Relaxed structures from a DFT study of Ge on C's site at the Frank partial of interstitial type in C (Fd-3m)

They can include metastable forms and reference structures, such as a clean host or a free molecule. Learned potentials proposed many of the starting structures, and made any amorphous part.

The defect in the dipole's cell (C623Ge, charge -2), relaxed in r2SCAN:
624
Lattice="13.1884 -13.3421 0.0001 13.2961 13.3421 0.0001 0 0 10.0687" pbc="T T T"
C 16.674 -8.16 0.006
C 16.701 -6.636 0.033
C 12.281 -6.462 0.007
C 13.755 -5.967 0.023
C 9.312 -4.491 0.025
C 10.789 -3.909 0.046
Ge 18.397 1.806 0.017
C 15.318 3.929 0.039
C 12.339 4.427 0.048
C 16.789 4.533 0.02
C 12.348 5.968 0.021
C 13.824 6.474 0.004
C 9.407 6.626 0.032
C 9.433 8.153 0.007
C 18.184 -6.266 0.057
C 18.209 -4.712 0.077
C 13.764 -4.43 0.052
C 19.691 -4.351 0.085
C 15.255 -3.972 0.071
C 19.746 -2.795 0.106
C 15.273 -2.417 0.103
C 10.782 -2.339 0.08
C 16.761 -1.973 0.137
C 7.781 -1.932 0.082
C 12.288 -1.817 0.089
C 12.306 -0.249 0.115
C 13.811 0.251 0.115
C 13.827 1.823 0.082
C 9.325 1.927 0.127
C 10.825 2.394 0.097
C 15.334 2.355 0.067
C 6.372 2.742 0.092
C 10.845 3.957 0.066
C 6.425 4.319 0.074
C 7.901 4.687 0.071
C 7.925 6.247 0.055
C 16.765 -0.386 0.211
C 9.332 0.315 0.192
C 7.86 -0.154 0.293
C 18.257 -0.076 0.337
C 5.334 -0.9 1.007
C 20.764 0.914 1.017
C 23.568 -1.252 1.147
C 3.878 -0.721 1.072
C 22.232 -0.708 1.099
C 3.868 0.714 1.094
C 22.219 0.731 1.077
C 2.532 1.259 1.143
C 12.992 -12.575 1.158
C 15.849 -10.586 1.205
C 11.587 -10.526 1.189
C 13.008 -10.008 1.204
C 8.643 -8.682 1.217
C 13.013 -8.494 1.232
C 10.094 -8.058 1.23
C 14.473 -8.016 1.249
C 7.136 -6.288 1.237
C 7.116 -4.74 1.242
C 4.123 -3.131 1.188
C 21.951 -3.116 1.23
C 23.444 -2.753 1.208
C 5.553 -2.387 1.181
C 24.906 1.279 1.152
C 20.608 2.434 1.183
C 4.157 3.112 1.225
C 22.013 3.158 1.2
C 19 4.774 1.237
C 18.973 6.323 1.236
C 11.632 8.02 1.248
C 16.015 8.086 1.228
C 13.092 8.504 1.232
C 17.474 8.714 1.215
C 13.097 10.019 1.204
C 14.518 10.542 1.188
C 14.488 12.076 1.151
C 13.105 12.587 1.158
C 17.395 -8.731 1.262
C 18.913 -6.862 1.316
C 10.072 -6.526 1.254
C 14.489 -6.497 1.277
C 15.974 -6.069 1.297
C 11.54 -5.96 1.271
C 20.414 -4.954 1.318
C 15.994 -4.524 1.325
C 11.535 -4.413 1.299
C 17.485 -4.114 1.347
C 8.566 -4.019 1.288
C 13.025 -3.899 1.315
C 8.537 -2.406 1.33
C 13.033 -2.344 1.344
C 10.034 -1.823 1.348
C 13.075 2.347 1.34
C 13.08 3.904 1.311
C 8.622 4.092 1.339
C 17.524 4.06 1.298
C 14.57 4.428 1.295
C 10.111 4.511 1.32
C 5.698 4.93 1.312
C 14.565 5.977 1.268
C 10.132 6.061 1.294
C 11.616 6.497 1.275
C 16.034 6.558 1.252
C 7.2 6.841 1.318
C 8.714 8.723 1.265
C 17.516 -2.534 1.389
C 14.538 -1.856 1.363
C 14.55 -0.279 1.388
C 10.066 -0.226 1.413
C 16.046 0.214 1.425
C 11.562 0.279 1.383
C 16.049 1.841 1.374
C 11.568 1.851 1.357
C 7.089 2.095 1.422
C 8.587 2.502 1.376
C 19.024 -2.144 1.451
C 17.478 2.471 1.456
C 18.98 -0.523 1.69
C 7.127 0.44 1.664
C 5.736 -0.065 2.156
C 20.361 0.062 2.161
C 21.464 -1.044 2.349
C 4.638 1.048 2.342
C 13.669 -12.064 2.42
C 3.357 -2.725 2.433
C 3.25 -1.24 2.361
C 1.859 -0.751 2.396
C 24.246 -0.747 2.407
C 1.852 0.757 2.404
C 24.239 0.763 2.399
C 22.85 1.254 2.367
C 22.764 2.746 2.44
C 12.429 12.074 2.421
C 13.712 -10.527 2.457
C 10.872 -10.029 2.457
C 15.155 -10.049 2.47
C 15.192 -8.55 2.502
C 10.839 -8.523 2.482
C 16.675 -8.159 2.523
C 12.286 -7.985 2.497
C 7.869 -6.726 2.496
C 12.282 -6.46 2.524
C 9.327 -6.06 2.516
C 13.758 -5.963 2.541
C 9.311 -4.493 2.543
C 6.378 -4.311 2.487
C 6.325 -2.76 2.475
C 21.241 -2.522 2.484
C 4.865 2.518 2.477
C 19.791 2.801 2.471
C 19.733 4.349 2.485
C 16.789 4.541 2.543
C 21.19 5.081 2.481
C 12.347 5.969 2.538
C 16.774 6.098 2.517
C 13.823 6.474 2.521
C 9.407 6.626 2.549
C 18.238 6.761 2.494
C 13.82 8 2.495
C 9.433 8.154 2.525
C 18.218 8.293 2.48
C 15.268 8.547 2.48
C 10.914 8.553 2.503
C 15.24 10.049 2.452
C 10.949 10.053 2.472
C 12.392 10.536 2.458
C 16.702 -6.635 2.55
C 18.185 -6.264 2.574
C 18.21 -4.706 2.595
C 13.768 -4.425 2.569
C 19.688 -4.343 2.601
C 15.262 -3.962 2.589
C 10.788 -3.91 2.563
C 19.739 -2.774 2.626
C 15.282 -2.399 2.622
C 10.781 -2.34 2.597
C 7.78 -1.932 2.599
C 12.287 -1.817 2.607
C 12.303 -0.25 2.634
C 13.804 0.252 2.636
C 13.81 1.823 2.612
C 9.324 1.927 2.644
C 18.308 1.987 2.628
C 15.3 2.347 2.607
C 10.824 2.394 2.615
C 6.372 2.742 2.61
C 15.31 3.929 2.562
C 10.844 3.958 2.584
C 6.425 4.319 2.591
C 12.338 4.428 2.565
C 7.901 4.687 2.589
C 7.925 6.246 2.573
C 16.782 -1.943 2.656
C 16.775 -0.325 2.725
C 9.332 0.316 2.709
C 7.861 -0.153 2.811
C 18.248 0.115 2.834
C 5.334 -0.899 3.523
C 20.758 0.912 3.531
C 3.878 -0.72 3.589
C 22.229 -0.706 3.618
C 3.868 0.714 3.611
C 22.216 0.733 3.594
C 12.992 -12.575 3.675
C 15.849 -10.586 3.722
C 11.589 -10.526 3.708
C 13.009 -10.007 3.722
C 8.636 -8.686 3.731
C 13.014 -8.493 3.75
C 10.091 -8.06 3.745
C 4.123 -3.13 3.704
C 21.949 -3.113 3.748
C 23.443 -2.752 3.725
C 5.553 -2.386 3.697
C 23.566 -1.25 3.665
C 2.532 1.259 3.66
C 24.906 1.279 3.67
C 20.554 2.412 3.693
C 4.157 3.112 3.742
C 21.988 3.154 3.704
C 16.013 8.091 3.743
C 13.091 8.505 3.749
C 17.474 8.716 3.73
C 13.096 10.019 3.721
C 14.518 10.543 3.705
C 14.488 12.076 3.668
C 13.105 12.587 3.675
C 17.395 -8.731 3.779
C 14.474 -8.015 3.765
C 18.913 -6.861 3.833
C 10.07 -6.528 3.77
C 14.491 -6.494 3.794
C 7.134 -6.288 3.753
C 15.976 -6.065 3.813
C 11.54 -5.96 3.787
C 20.412 -4.951 3.833
C 7.116 -4.739 3.757
C 15.997 -4.518 3.841
C 11.535 -4.413 3.816
C 8.565 -4.019 3.804
C 13.027 -3.897 3.832
C 8.536 -2.407 3.847
C 13.077 3.905 3.83
C 17.538 4.067 3.8
C 14.567 4.431 3.813
C 10.11 4.512 3.837
C 18.992 4.779 3.753
C 5.699 4.93 3.829
C 14.563 5.981 3.784
C 10.132 6.061 3.811
C 18.972 6.327 3.751
C 11.615 6.498 3.792
C 16.031 6.566 3.766
C 7.199 6.842 3.833
C 11.631 8.02 3.766
C 8.713 8.725 3.782
C 17.487 -4.106 3.862
C 17.522 -2.515 3.904
C 13.035 -2.342 3.861
C 14.542 -1.85 3.88
C 10.034 -1.823 3.865
C 14.551 -0.275 3.906
C 10.066 -0.226 3.93
C 16.046 0.23 3.942
C 11.56 0.278 3.901
C 16.071 1.836 3.87
C 11.564 1.852 3.877
C 7.088 2.096 3.94
C 13.067 2.347 3.861
C 17.576 2.436 3.864
C 8.587 2.503 3.893
C 8.622 4.092 3.856
C 19.02 -2.116 3.956
C 18.974 -0.441 4.211
C 7.127 0.44 4.181
C 5.736 -0.065 4.673
C 20.358 0.077 4.686
C 13.669 -12.064 4.937
C 3.357 -2.725 4.949
C 3.251 -1.239 4.878
C 21.457 -1.041 4.867
C 1.859 -0.751 4.914
C 24.243 -0.746 4.925
C 1.853 0.757 4.921
C 24.236 0.764 4.916
C 4.638 1.048 4.859
C 22.844 1.255 4.884
C 22.749 2.746 4.949
C 12.428 12.075 4.938
C 13.713 -10.526 4.974
C 10.866 -10.029 4.969
C 15.156 -10.048 4.986
C 15.192 -8.55 5.018
C 10.837 -8.523 4.997
C 16.675 -8.159 5.04
C 12.285 -7.985 5.013
C 7.868 -6.725 5.011
C 12.282 -6.46 5.04
C 9.327 -6.059 5.032
C 6.378 -4.309 5.003
C 6.325 -2.759 4.992
C 21.238 -2.52 5
C 4.865 2.518 4.994
C 19.787 2.794 4.985
C 19.732 4.353 4.997
C 16.789 4.553 5.042
C 21.188 5.081 4.995
C 16.773 6.106 5.021
C 13.822 6.476 5.038
C 18.237 6.768 5.006
C 13.819 8.002 5.012
C 9.432 8.155 5.042
C 18.217 8.297 4.995
C 15.268 8.549 4.996
C 10.913 8.554 5.02
C 15.24 10.049 4.969
C 10.948 10.054 4.989
C 12.391 10.537 4.975
C 16.702 -6.634 5.066
C 18.185 -6.263 5.09
C 13.758 -5.963 5.057
C 18.21 -4.705 5.109
C 9.31 -4.493 5.059
C 13.769 -4.423 5.085
C 19.688 -4.341 5.109
C 15.264 -3.96 5.105
C 10.789 -3.91 5.079
C 19.735 -2.769 5.137
C 15.286 -2.395 5.137
C 10.782 -2.339 5.114
C 7.779 -1.933 5.115
C 12.288 -1.817 5.124
C 13.82 1.824 5.123
C 18.325 1.992 5.107
C 10.821 2.394 5.132
C 15.33 2.352 5.114
C 6.372 2.742 5.127
C 15.316 3.934 5.073
C 10.843 3.958 5.101
C 6.425 4.319 5.108
C 12.336 4.429 5.082
C 7.9 4.687 5.106
C 12.346 5.97 5.055
C 7.925 6.248 5.089
C 9.406 6.627 5.066
C 16.788 -1.936 5.171
C 16.78 -0.31 5.242
C 12.305 -0.249 5.151
C 9.332 0.316 5.226
C 13.81 0.253 5.154
C 9.323 1.928 5.162
C 7.86 -0.153 5.327
C 18.242 0.16 5.366
C 5.334 -0.899 6.04
C 3.879 -0.72 6.106
C 22.224 -0.703 6.136
C 3.868 0.714 6.128
C 22.212 0.736 6.113
C 20.753 0.922 6.055
C 12.992 -12.575 6.192
C 15.849 -10.586 6.239
C 11.589 -10.526 6.22
C 13.009 -10.008 6.236
C 8.638 -8.68 6.245
C 4.123 -3.13 6.221
C 23.441 -2.751 6.242
C 5.553 -2.386 6.214
C 23.562 -1.249 6.181
C 2.532 1.259 6.178
C 24.906 1.28 6.186
C 20.557 2.427 6.209
C 21.988 3.159 6.216
C 17.474 8.716 6.247
C 13.096 10.019 6.238
C 14.518 10.542 6.223
C 14.488 12.076 6.185
C 13.105 12.587 6.192
C 17.395 -8.731 6.296
C 13.014 -8.493 6.266
C 10.092 -8.058 6.26
C 14.474 -8.016 6.282
C 18.913 -6.861 6.349
C 10.071 -6.526 6.286
C 14.49 -6.496 6.31
C 7.135 -6.283 6.268
C 15.975 -6.067 6.329
C 11.54 -5.96 6.304
C 20.412 -4.949 6.347
C 7.116 -4.737 6.273
C 11.535 -4.413 6.332
C 8.565 -4.018 6.321
C 13.026 -3.899 6.349
C 21.948 -3.113 6.264
C 17.593 2.515 6.313
C 4.157 3.112 6.259
C 13.078 3.906 6.344
C 17.527 4.095 6.285
C 14.568 4.433 6.325
C 18.997 4.798 6.262
C 5.698 4.931 6.346
C 14.563 5.982 6.299
C 10.132 6.061 6.328
C 18.973 6.335 6.263
C 11.615 6.498 6.31
C 16.031 6.567 6.279
C 7.198 6.844 6.349
C 11.631 8.02 6.283
C 16.013 8.091 6.258
C 13.091 8.505 6.266
C 8.712 8.726 6.298
C 15.996 -4.522 6.357
C 17.486 -4.109 6.375
C 17.524 -2.524 6.414
C 8.536 -2.406 6.364
C 13.035 -2.343 6.377
C 19.036 -2.135 6.447
C 14.542 -1.855 6.396
C 10.034 -1.823 6.382
C 14.558 -0.276 6.424
C 10.066 -0.226 6.447
C 11.56 0.278 6.417
C 16.088 1.846 6.379
C 11.564 1.852 6.39
C 13.068 2.347 6.372
C 8.586 2.503 6.411
C 8.622 4.092 6.373
C 10.11 4.512 6.354
C 16.063 0.224 6.465
C 7.088 2.096 6.457
C 7.127 0.44 6.699
C 18.968 -0.447 6.751
C 5.736 -0.065 7.19
C 20.346 0.087 7.206
C 3.251 -1.24 7.396
C 21.454 -1.04 7.384
C 1.859 -0.751 7.431
C 24.244 -0.746 7.44
C 1.853 0.756 7.439
C 24.236 0.764 7.433
C 4.638 1.048 7.376
C 22.846 1.257 7.399
C 13.669 -12.064 7.454
C 13.712 -10.527 7.49
C 10.872 -10.029 7.48
C 15.155 -10.049 7.504
C 15.191 -8.551 7.535
C 10.839 -8.523 7.513
C 12.285 -7.986 7.529
C 7.875 -6.715 7.527
C 9.329 -6.055 7.549
C 6.379 -4.309 7.521
C 6.325 -2.759 7.51
C 3.357 -2.726 7.467
C 21.24 -2.522 7.518
C 18.374 2.23 7.523
C 4.865 2.518 7.511
C 22.764 2.749 7.457
C 19.786 2.856 7.491
C 19.757 4.391 7.509
C 21.195 5.099 7.509
C 16.771 6.107 7.537
C 18.238 6.767 7.524
C 13.82 8 7.53
C 18.218 8.297 7.514
C 15.269 8.546 7.514
C 10.914 8.553 7.537
C 15.24 10.048 7.487
C 10.949 10.054 7.506
C 12.391 10.536 7.492
C 12.429 12.075 7.454
C 16.674 -8.159 7.557
C 16.701 -6.635 7.583
C 12.281 -6.462 7.557
C 18.184 -6.264 7.607
C 13.755 -5.967 7.574
C 18.209 -4.708 7.625
C 9.312 -4.491 7.576
C 13.764 -4.431 7.602
C 19.688 -4.343 7.627
C 15.254 -3.973 7.621
C 10.789 -3.909 7.597
C 19.74 -2.778 7.646
C 10.782 -2.339 7.63
C 7.78 -1.932 7.633
C 12.289 -1.817 7.64
C 13.814 1.824 7.628
C 10.824 2.394 7.649
C 15.307 2.353 7.609
C 6.372 2.742 7.644
C 15.311 3.938 7.585
C 10.844 3.958 7.618
C 6.425 4.319 7.625
C 12.338 4.428 7.599
C 16.784 4.562 7.553
C 7.9 4.688 7.623
C 12.348 5.969 7.572
C 7.925 6.248 7.606
C 13.823 6.475 7.555
C 9.406 6.627 7.583
C 9.433 8.154 7.558
C 15.274 -2.421 7.652
C 16.761 -1.973 7.685
C 12.306 -0.25 7.667
C 9.332 0.315 7.743
C 13.809 0.252 7.667
C 9.324 1.927 7.679
C 16.783 -0.39 7.771
C 7.86 -0.154 7.845
C 18.237 -0.099 7.936
C 5.334 -0.9 8.558
C 3.878 -0.721 8.623
C 22.229 -0.705 8.649
C 3.868 0.714 8.645
C 22.212 0.734 8.629
C 20.748 0.918 8.554
C 12.992 -12.575 8.709
C 11.587 -10.526 8.738
C 4.123 -3.131 8.739
C 5.553 -2.386 8.732
C 23.566 -1.25 8.697
C 2.532 1.259 8.695
C 24.906 1.279 8.703
C 20.607 2.449 8.701
C 17.504 2.55 8.69
C 22.012 3.162 8.715
C 14.519 10.541 8.74
C 14.488 12.076 8.702
C 13.105 12.586 8.709
C 15.849 -10.586 8.756
C 13.008 -10.008 8.754
C 8.646 -8.676 8.759
C 17.395 -8.731 8.813
C 13.013 -8.494 8.783
C 10.094 -8.057 8.777
C 14.473 -8.017 8.799
C 10.073 -6.525 8.804
C 14.488 -6.499 8.828
C 7.138 -6.283 8.787
C 15.972 -6.071 8.847
C 11.54 -5.96 8.821
C 7.117 -4.737 8.792
C 11.535 -4.414 8.85
C 8.566 -4.018 8.839
C 21.95 -3.115 8.78
C 23.443 -2.752 8.759
C 16.068 1.851 8.846
C 4.157 3.112 8.776
C 17.514 4.094 8.81
C 14.57 4.43 8.843
C 19.004 4.795 8.782
C 14.565 5.979 8.819
C 10.132 6.061 8.846
C 18.974 6.333 8.785
C 11.616 6.497 8.827
C 16.034 6.559 8.801
C 11.632 8.02 8.8
C 16.016 8.086 8.779
C 13.092 8.504 8.783
C 8.714 8.724 8.815
C 17.475 8.714 8.766
C 13.097 10.019 8.755
C 18.913 -6.861 8.867
C 20.413 -4.951 8.866
C 15.991 -4.529 8.875
C 17.482 -4.12 8.896
C 13.024 -3.901 8.866
C 17.513 -2.551 8.935
C 8.537 -2.406 8.881
C 13.033 -2.345 8.895
C 14.538 -1.861 8.912
C 10.035 -1.823 8.899
C 14.554 -0.28 8.937
C 11.562 0.278 8.934
C 11.568 1.851 8.908
C 13.075 2.347 8.889
C 8.587 2.502 8.928
C 13.081 3.905 8.862
C 8.622 4.092 8.89
C 10.111 4.511 8.871
C 5.698 4.93 8.863
C 7.199 6.843 8.867
C 19.034 -2.173 8.989
C 10.066 -0.226 8.964
C 16.055 0.207 8.963
C 7.089 2.095 8.974
C 18.977 -0.606 9.215
C 7.127 0.439 9.216
C 5.736 -0.065 9.707
C 20.355 0.045 9.698
C 3.25 -1.24 9.913
C 21.465 -1.047 9.898
C 1.859 -0.751 9.948
C 24.237 0.763 9.949
C 4.638 1.048 9.893
C 22.845 1.256 9.915
C 13.669 -12.064 9.971
C 13.711 -10.527 10.008
C 10.869 -10.029 10.003
C 15.155 -10.049 10.021
C 10.838 -8.523 10.032
C 12.285 -7.986 10.048
C 7.877 -6.717 10.046
C 6.378 -4.311 10.039
C 6.325 -2.76 10.028
C 3.357 -2.726 9.985
C 21.243 -2.527 10.035
C 24.245 -0.747 9.957
C 1.853 0.756 9.956
C 4.865 2.518 10.029
C 22.758 2.747 9.981
C 19.949 2.883 9.997
C 19.77 4.381 10.028
C 21.202 5.099 10.03
C 18.239 6.761 10.046
C 13.821 7.999 10.047
C 18.218 8.293 10.033
C 15.27 8.545 10.032
C 15.241 10.047 10.004
C 10.949 10.053 10.023
C 12.392 10.536 10.009
C 12.429 12.075 9.972
C 15.191 -8.551 10.053
C 9.33 -6.056 10.068
C 16.777 6.094 10.068
C 10.914 8.553 10.054
